Within r2SCAN meta-GGA, PbCdCa [#189] is found to have an a-axis lattice constant of 7.793 Å and a length of lattice vector c of 4.750 Å. SiMe4 adsorbed on hydroxylated α-Al2O3(0001), with 15.3 bridging OH per nm² (coverage 0.73 per nm², intact) was studied in rev-vdW-DF2//r2SCAN+rVV10 (remark: not checked against measurements), where its adsorption energy, defined as E(adsorbate/surface) − E(surface) − E(free adsorbate) equals -0.39 eV. (Ba, Ta) co-doped anatase TiO₂ (1 Ba_Ti + 2 Ta_Ti in 8 f.u.) (most stable arrangement identified, P2 cell fully relaxed at 0 GPa, ideal anatase axis convention with a ≤ b) was studied in PBEsol on r2SCAN+rVV10 geometries (remark: not checked against measurements), where its average barium Born charge along a equals 2.63 e, its ⟨Z*bb⟩ of Ba equals 2.63 e, its mean cc component of the Born effective charge tensor of Ba equals 3.20 e, its average oxygen Born charge along a equals -2.90 e, its ⟨Z*bb⟩ of O equals -2.90 e and its mean cc component of the Born effective charge tensor of O equals -2.63 e. atomic fluorine adsorbed on Si-terminated NbSi₂(101̄2) was studied in detailed balance with unit sticking on RPBE//rev-vdW-DF2 (remark: the same calculation in rev-vdW-DF2 missed its lab check on binding energies), where its log10(kd/s⁻¹) for desorption at 200 °C equals -34.1, its log10(kd/s⁻¹) for desorption at 300 °C equals -25.6 and its log10(kd/s⁻¹) for desorption at 400 °C equals -19.6. Si_Hf–F_O in zircon-type HfSiO₄ (charge -1, C1 symmetry, local vibrational mode: the only one, mainly a stretch of Si-F, in a phonon gap) was studied in HSE06 at r2SCAN's lattice (remark: its lab check passed, but had no case like this), where its harmonic vibrational wavenumber equals 837 1/cm. A surface Ru atom (bonded to H and 9 Ru; level with the adsorbate-free surface's top heavy atom; one of 3 alike) beside the adsorbed product of the step Pt(MeCp)Me3 → C9H15Pt* + H* (Pt(MeCp)Me3 dissociates at a C-H bond of the ring's methyl) on uncovered (0001) face of ruthenium (adsorbed at an areal density of 0.99/nm²) was studied in PBEsol ΔSCF on r2SCAN+rVV10 geometries (remark: its lab check passed, but had no case like this; the product may have lower forms), where its Ru 3d5/2 XPS peak position on a Fermi-referenced binding-energy scale calibrated with one measured line equals 279.67 eV and its Ru 3d5/2 CLS relative to the substrate component equals -0.32 eV. the gas-phase dissociative electron attachment e⁻ + MoCpCl(CO) → MoCl(CO) + Cp⁻ was studied in r2SCAN-D4//ωB97X-D3(BJ) (remark: not checked against measurements), where its reaction threshold energy from thermochemistry at 0 K equals 1.99 eV. Within rev-vdW-DF2, a 6-atom Rh cluster on monolayer h-BN (unreacted with the surface) (remark: the same calculation in r2SCAN+rVV10 missed its lab check) is found to have an energy of the heaped or upright form less the flat-lying form of -2.37 eV.